First-principles data

(CH3)2NNH2* fragmentation step giving N(CH3)2* + NH2* on an Pt(111) slab by RPBE//rev-vdW-DF2 (remark: not checked against measurements) → reaction energy with each species adsorbed separately 0.02 eV
In-Zn-O in the amorphous phase (In:Zn at. ratio 5:1), O atom (bonded to 3 In at 2.06 to 2.08 Å), undefected host, quenched structure no. 6 by r²SCAN (remark: such values missed their lab check; a learned potential made the glass) → ¹⁷O C_Q 2.35 MHz, electric-field-gradient (EFG) asymmetry η 0.76